| crystal | space group | method | remark | result |
|---|---|---|---|---|
| BaF$_{6}$Fe | C2/m, No. 12 | r2SCAN+U | the magnetic order is undecided | net moment 0.5 μB per atom |
| S$_{4}$SnTi$_{5}$ | P-6m2, No. 187 | DFT (PBE) | - | energy of formation -1.2 eV per atom |
| CuF$_{6}$Rh | P312, No. 149 | DFT (r2SCAN) | - | volume 11 Å³ per atom |
| Cd(OH)Cl·H2O | Cm | r2SCAN+rVV10 | - | volume 12 Å³ per atom |